Simulation summary

Ba2P2TeO9 (P-1, No. 2)
functional: r²SCAN
magnetic moment: 0.00 μB per atom

AcBr2Cl (Cmcm, No. 63)
functional: r2SCAN+rVV10
magnetic moment: 0.00 μB per atom